DFT results

We ran r2SCAN on ZrPr₂S₅ in No. 62 (at 300 K) and found that its lattice thermal conductivity (k_L) is 2.7 W/(m K), its isotopically pure lattice thermal conductivity is 2.8 W/(m K), its polycrystalline lattice thermal conductivity (100 nm grain size) is 1.9 W/(m K), its phononic thermal diffusivity is 1.6 mm²/s, its volumetric heat capacity at constant volume is 1.73 MJ/(m³ K) and its mode-heat-capacity-weighted average anharmonic linewidth as a percentage of frequency is 1.7.

We ran r²SCAN+rVV10 on GeP₂ (germanium diphosphide) in No. 55 (at 300 K) and found that its lattice thermal conductivity (k_L) is 22 W/(m K), its isotopically pure lattice thermal conductivity is 25 W/(m K), its polycrystalline lattice thermal conductivity (100 nm grain size) is 11 W/(m K), its phononic thermal diffusivity is 13 mm²/s, its volumetric heat capacity at constant volume is 1.69 MJ/(m³ K) and its mode-heat-capacity-weighted average anharmonic linewidth as a percentage of frequency is 0.33.

We ran r2SCAN on Ga₅AgSe₄S₄ in No. 111 (at 300 K) and found that its a-axis lattice thermal conductivity is 3.8 W/(m K), its lattice thermal conductivity along the b axis is 3.8 W/(m K) and its lattice thermal conductivity along the c axis is 1.0 W/(m K).

We ran r2SCAN on CaLa2PtO6 in P21/c (at 300 K) and found that its lattice thermal conductivity (k_L) is 3.4 W/(m K), its isotopically pure lattice thermal conductivity is 3.4 W/(m K), its polycrystalline lattice thermal conductivity (100 nm grain size) is 2.4 W/(m K), its phononic thermal diffusivity is 1.4 mm²/s, its volumetric heat capacity at constant volume is 2.44 MJ/(m³ K) and its mode-heat-capacity-weighted average anharmonic linewidth as a percentage of frequency is 2.7.

When SnPd₂O₆ in No. 12 (at 600 K) is calculated with r²SCAN+rVV10, the a-axis lattice thermal conductivity is 14 W/(m K), the lattice thermal conductivity along the b axis is 38 W/(m K) and the lattice thermal conductivity along the c axis is 12 W/(m K).

We ran r2SCAN on ZnCu₂SiTe₂S₂ in No. 42 (at 600 K) and found that its a-axis lattice thermal conductivity is 2.2 W/(m K), its lattice thermal conductivity along the b axis is 2.4 W/(m K) and its lattice thermal conductivity along the c axis is 1.9 W/(m K).

We ran r²SCAN+rVV10 on GaZn₂CuTe₄ in No. 121 (at 300 K) and found that its a-axis lattice thermal conductivity is 13 W/(m K), its lattice thermal conductivity along the b axis is 13 W/(m K) and its lattice thermal conductivity along the c axis is 13 W/(m K).

When RuFeSrO₆ in No. 149 (at 300 K) is calculated with r²SCAN+U, the lattice thermal conductivity (k_L) is 7.4 W/(m K), the isotopically pure lattice thermal conductivity is 7.4 W/(m K), the polycrystalline lattice thermal conductivity (100 nm grain size) is 5.4 W/(m K), the phononic thermal diffusivity is 3.1 mm²/s, the volumetric heat capacity at constant volume is 2.39 MJ/(m³ K) and the mode-heat-capacity-weighted average anharmonic linewidth as a percentage of frequency is 1.3.

When orthorhombic TiY₂O₅ in No. 62 (at 600 K) is calculated with r2SCAN, the a-axis lattice thermal conductivity is 3.4 W/(m K), the lattice thermal conductivity along the b axis is 5.5 W/(m K) and the lattice thermal conductivity along the c axis is 3.6 W/(m K).

When BSF in P21/m (at 300 K) is calculated with r²SCAN+rVV10, the a-axis lattice thermal conductivity is 0.70 W/(m K), the lattice thermal conductivity along the b axis is 18 W/(m K) and the lattice thermal conductivity along the c axis is 1.4 W/(m K).

We ran r2SCAN on BaCuO₂ (barium cuprate) in No. 63 (at 300 K) and found that its a-axis lattice thermal conductivity is 2.7 W/(m K), its lattice thermal conductivity along the b axis is 2.9 W/(m K) and its lattice thermal conductivity along the c axis is 5.6 W/(m K).

We ran r²SCAN+U on CoZnTeO₆ in No. 163 (at 300 K) and found that its a-axis lattice thermal conductivity is 7.2 W/(m K), its lattice thermal conductivity along the b axis is 7.2 W/(m K) and its lattice thermal conductivity along the c axis is 4.3 W/(m K).